Computed values

Compound & Space group & System & Theory & Remark & Result \\
\hline
NbRuN (niobium ruthenium nitride) & P4/nmm, tetragonal & - & HSE & without LO-TO splitting & top zone-centre optical mode 644 cm-1 \\
Mn2FeAs & F-43m & +1% uniaxial strain along [111], other dimensions held & r²SCAN & doubtful & DOS near E$_{F}$ (about ±0.2 eV) 0.425 states/eV per atom; average Fermi velocity 2.783 10⁵ m/s; spin polarization around the Fermi energy 95.54 %; highest spin magnetic moment among all atomic sites 3.037 μ_B \\